DFT results

the gas-phase protolysis CuCl + (CH3)3CNH2 → Cu((CH3)3CNH) + HCl was studied in collision-limit rate theory on r2SCAN-D4//ωB97X-D3(BJ) (remark: the same calculation in ωB97M-V missed its lab check on rates; no saddle was found, and the real rate may be far lower; the pair may be trapped as a complex), where its upper limit to log₁₀ k at 100 °C (high-pressure limit, k in cm³ molecule⁻¹ s⁻¹) equals -26.2, its upper limit to log₁₀ k at 200 °C (high-pressure limit, k in cm³ molecule⁻¹ s⁻¹) equals -22.7, its upper limit to log₁₀ k at 300 °C (high-pressure limit, k in cm³ molecule⁻¹ s⁻¹) equals -20.4 and its upper limit to log₁₀ k at 400 °C (high-pressure limit, k in cm³ molecule⁻¹ s⁻¹) equals -18.7.
the gas-phase oxidative addition CoCp(CO) + HCl → CoHCpCl(CO) was studied in collision-limit rate theory on PBE0-D3(BJ)//ωB97X-D3(BJ) (remark: the same calculation in ωB97M-V missed its lab check on rates; no saddle was found, and the real rate may be far lower; a species has a lower, rearranged form; one step's saddle wasn't found in DFT; needs a change of spin, so may be far slower; may be far slower at low pressure), where its upper bound on log10(k∞/cm³ molecule⁻¹ s⁻¹) on the singlet surface at 100 °C equals -9.5, its upper bound on log10(k∞/cm³ molecule⁻¹ s⁻¹) on the singlet surface at 200 °C equals -10.1, its upper bound on log10(k∞/cm³ molecule⁻¹ s⁻¹) on the singlet surface at 300 °C equals -10.6 and its upper bound on log10(k∞/cm³ molecule⁻¹ s⁻¹) on the singlet surface at 400 °C equals -11.0.